DFT results

Within HSE, a (110) slab of Ti₂Rh (I4/mmm, tetragonal) (t_film = 8.6 Å) is found to have a density of states within about 0.2 eV of the Fermi energy of 0.818 states/eV per atom. CaPtAs (P6̄m2, hexagonal) was studied in GGA-PBEsol, where its density of states within about 0.2 eV of the Fermi energy equals 0.515 states/eV per atom. Within PET-OMat-S (machine-learned potential), the (110) surface of Sc4PdAg3 (P4/mmm) (4.7 Å film) is found to have a surface energy per unit area of 1.00 J/m². Cs₂UBr₆ (cesium hexabromouranate(IV)) (Fm3̄m, cubic) was studied in GGA-PBEsol, where its formation energy per atom equals -1.70 eV/atom. WMoSSe₃ (R3m, rhombohedral) was studied in PBEsol+DMFT, where its largest screened d-shell local moment in the paramagnetic phase equals 0.000 μB and its max. instantaneous d moment equals 1.750 μB. A (100) slab of CsRbBr₂F₂ (I4mm, tetragonal) (t_film = 8.3 Å) was studied in HSE, where its electron affinity equals 2.41 eV. Ni_Ge in ZrGeO₄ (zirconium germanate) (I4₁/a, tetragonal) (1 of 4 replaced) was studied in AM05+U, where its total spin moment ms of the cell equals 3.965 μB and its largest atomic spin magnetic moment equals 2.073 μB. Within r²SCAN, a (100) slab of BaAu (Pnma, orthorhombic) (t_film = 16.5 Å) is found to have a density of states within about 0.2 eV of the Fermi energy of 0.726 states/eV per atom. Within r2SCAN+D3(BJ), P substituting for Se (site 1 of 3) in Sn2PtS3Se3 (P3m1) (1 in 12) (remark: doubtful) is found to have a theoretical largest gap near EF of 0.440 eV. Neutral Vac_Se (site 1 of 7) in Pb₆Sn₂Se₇Te (Pm, monoclinic) (supercell size: 32 atoms, reference: pure elements) was studied in MACE-MPA-0 (machine-learned potential), where its formation energy E_f equals 1.84 eV. Within HISS, Zr₂TiSe₃Te₃ (P3m1, trigonal) (remark: doubtful: the average over energy may be far from the value at the Fermi level itself, and can even change the other way) is found to have a density of states within about 0.4 eV of the Fermi energy of 0.141 states/eV per atom. A neutral As vacancy (next to 2 Ga and 2 In) in InGa7As2Sb6 (P1) (32-atom cell, from the pure elements) was studied in HSE (remark: doubtful: it includes the strain energy of another functional's geometry), where its formation energy E_f equals 2.76 eV.